First-principles data

At the r²SCAN level, a neutral C vacancy (next to 6 Ta) in Ta3TiC2Sn2 (P3m1) (32-atom supercell, elemental reference states) shows a defect formation energy of 2.05 eV.

At the r²SCAN level, S incorporated on the Cl sublattice (site 1 of 2) in Li6NCl3 (P-3m1) (on 1 of 12 sublattice sites) (remark: doubtful: the moment doesn't fit the electron count, so bands are partly filled on this k-mesh) shows a net spin moment of the cell of 0.777 μB and a largest spin moment on one atom of 0.142 μB.

At the GW (G0W0 from r2SCAN) level, the (001) face of BiLi9Sb2 (Immm) (slab thickness = 6.9 Å) shows a calculated band gap of 1.50 eV.

At the MACE-MPA-0 (machine-learned potential) level, AlCo4B (I422) shows an energy of mixing from Co2B and Co2Al in the I4/mcm structure of 118.4 meV/atom.

According to r2SCAN+rVV10, CsYMnBr6 (P312) has a largest spin moment on one atom of 4.609 μB.

According to r²SCAN, a neutral As vacancy (4-fold site) in RbBe4As3 (P4/mmm) (32-atom cell) has a net spin moment of the cell of 0.926 μB and a largest spin moment on one atom of 0.089 μB.

At the r2SCAN+SOC level, Pt2YMg (Fm-3m) shows a volume of 18.6 Å³ per atom.

According to HSE, the (10-10) face of AlMn3Nb2 (P6_3/mmc) (slab thickness = 4.2 Å) (remark: doubtful: it includes the strain energy of another functional's geometry) has a surface energy of 2.19 J/m².

At the HSE12 level, a neutral Cu antisite on the Al site (next to 6 Al, 3 Co and 3 Cu) in Al4CuCo (P3m1) (24-atom host supercell) shows a density of states within about 0.4 eV of the Fermi level of 0.257 states/eV per atom, a spin polarisation near the Fermi level of -2.02 % and a largest spin moment on one atom of 1.851 μB.

According to rev-vdW-DF2, Sc6NbO12 (R-3) has a density of states within about 0.4 eV of the Fermi level of 0.600 states/eV per atom.

According to GGA-PBEsol, a (111)-oriented film of Hf3Si (≈7 Å thick, Hf → Nb substitution at the outermost Hf sites) has a work function of 4.62 eV.

According to MS0, I substituting for Se (site 1 of 3) in ZrSn4S7Se3 (P3m1) (1 in 9) (remark: doubtful: it includes the strain energy of another functional's geometry) has a substitution energy of 0.53 eV.

According to OFR2, a neutral Sc antisite on the Al site (6-fold site) in Al5NiSc3 (P31m) (27-atom host supercell) has a density of states within about 0.4 eV of the Fermi level of 0.455 states/eV per atom.

According to PET-OMat-S (machine-learned potential), Mg3DyY2ZnSi2 (Amm2) has an elastic Debye temperature of 367.0 K.

At the r2SCAN+SOC level, Sc incorporated on the Y sublattice in AlCu6Y2 (P-3m1) (on 1 of 6 sublattice sites) shows a substitution energy of 0.13 eV.

According to rVV10, a nanosheet of 4H-CdBr2 (4 ML) has a cleavage energy of 0.27 J/m².

At the r²SCAN level, Sc incorporated on the Ta sublattice in A15 AuTa3 (Pm-3n) (on 1 of 24 sublattice sites) shows a density of states within about 0.4 eV of the Fermi level of 1.011 states/eV per atom.

According to HSE, RhNiP (P4/nmm) has a density of states within about 0.4 eV of the Fermi level of 0.091 states/eV per atom.

At the HSE12 level, PdEuP (P6_3/mmc) shows a density of states within about 0.2 eV of the Fermi level of 0.420 states/eV per atom, a spin polarisation near the Fermi level of 51.90 % and a largest spin moment on one atom of 6.906 μB.

At the r2SCAN0 level, S substituting for O (site 4 of 4) in Ba3Sn2O7 (Cmmm) (1 in 14) shows a calculated widest gap near the Fermi level of 3.943 eV and a calculated gap between filled and empty levels of 3.943 eV.

At the PET-OMat-S (machine-learned potential) level, Ag incorporated on the Pd sublattice (site 2 of 4) in Pd9V2Y (P4/mmm) (on 1 of 18 sublattice sites) shows a substitution energy of 0.71 eV.

At the DFT-LDA level, Mo incorporated on the Ti sublattice in Zn3Ti3N (Fd-3m) (on 1 of 12 sublattice sites) (remark: doubtful: it includes the strain energy of another functional's geometry) shows a substitution energy of 0.83 eV.

At the GGA-PBEsol level, a neutral Ge antisite on the Rh site (11-fold site) in Rh3ZrGe2 (P6_3/mmc) (36-atom supercell, elemental reference states) shows a defect formation energy of 2.01 eV.

According to r2SCAN+SOC, a neutral Mo antisite on the Te site (3-fold site) in Mo6BaTe8 (R-3) (30-atom host supercell) (remark: doubtful: the average over energy may be far from the value at the Fermi level itself, and can even change the other way) has a density of states within about 0.4 eV of the Fermi level of 0.292 states/eV per atom.

According to r²SCAN, a neutral Ti antisite on the Mo site in Mo2TiWS8 (Imm2) (24-atom host supercell) has a density of states within about 0.4 eV of the Fermi level of 0.468 states/eV per atom.

At the GGA-PBEsol level, the (100) face of VCaAs2O8 (C2/m) (slab thickness = 4.0 Å) shows an ionization potential of 5.99 eV.

At the r²SCAN level, a neutral Rh vacancy (site 1 of 3) in AgRh4La2As3 (P-4m2) (30-atom host supercell) shows a density of states within about 0.4 eV of the Fermi level of 0.509 states/eV per atom.

At the HSE level, the (110) face of PdPtZrMg (F-43m) (slab thickness = 6.9 Å) shows a work function of 4.06 eV.

At the GGA-PBEsol level, ordered Hf3.5Ti0.5MoIr3 (C2) shows an energy of formation of -0.80 eV per atom.

At the PET-OMat-S (machine-learned potential) level, a neutral Fe antisite on the Al site (site 2 of 2) in Al3FeSc12 (P4/mmm) (32-atom supercell, elemental reference states) shows a defect formation energy of 1.76 eV.

According to HSE, Li substituting for Mg in MgRhZn (I4mm) (1 in 9) has a density of states within about 0.4 eV of the Fermi level of 0.212 states/eV per atom.

At the r²SCAN level, a neutral Ga vacancy in GaZnMn4C2 (P-6m2) (32-atom host supercell) shows a mean outward shift of the defect site's first shell of neighbours of -0.010 Å and a largest shift of a host atom of 0.032 Å.